Simulation summary

Calculations on BiCl in C2/m, No. 12 (element: Bi) with r²SCAN+D4 with spin-orbit coupling yield a field gradient Vzz at Bi of -151.28 10²¹ V/m², an asymmetry η of the gradient at Bi of 0.01, a quadrupole coupling of ²⁰⁹Bi of 1543.7 MHz and a frequency of ²⁰⁹Bi's highest NQR line of 257.3 MHz.